Simulation summary

- wurtzite boron monoarsenide (P6_3mc, No. 186): LAK ΔHf -0.08 eV/atom
- Sr2Na5As3 (I4/mmm, No. 139): GGA-PBEsol (remark: doubtful: it includes the strain energy of another functional's geometry) ΔHf -0.64 eV/atom
- Ge2CTe6 (C222): GGA-PBEsol ΔHf 0.57 eV/atom
- AlIn2As3 (P3m1, No. 156): r²SCAN (remark: doubtful: it includes the strain energy of another functional's geometry) ΔHf -0.44 eV/atom
- Sn2Nb2S5Se3 (Cm, No. 8): PET-OMat-S (machine-learned potential) (remark: doubtful: it includes the strain energy of another functional's geometry) ΔHf -0.58 eV/atom
- Al4NiPd (P4/mmm, No. 123): PET-OMat-S (machine-learned potential) ΔHf -0.45 eV/atom
- Ca2BaSb2 (Cmc2_1, No. 36): MACE-MPA-0 (machine-learned potential) ΔHf -1.04 eV/atom
- Hf2Ga6C (Fm-3m): PET-OMat-S (machine-learned potential) ΔHf 0.21 eV/atom
- ReSSe (P-6m2): r²SCAN (remark: doubtful: it includes the strain energy of another functional's geometry) ΔHf -0.22 eV/atom
- VTaO5 (Pm, No. 6): GGA-PBE ΔHf -2.49 eV/atom
- HgZnSSe (R3m, No. 160): GGA-PBEsol ΔHf -0.43 eV/atom
- Sn4Mn8Tb3 (P6_3mc, No. 186): GGA-PBE ΔHf -0.16 eV/atom
- hafnium(IV) telluride (P-3m1, No. 164): LDA (remark: doubtful: it includes the strain energy of another functional's geometry) ΔHf -0.82 eV/atom
- Ag8Rb2Te3Se3 (Pmm2, No. 25): MACE-MPA-0 (machine-learned potential) ΔHf -0.33 eV/atom
- TaGe (Fm-3m): SevenNet-0 (machine-learned potential) ΔHf -0.14 eV/atom
- HfTaSi2 (R-3m, No. 166): revPBE (remark: doubtful: it includes the strain energy of another functional's geometry) ΔHf -0.32 eV/atom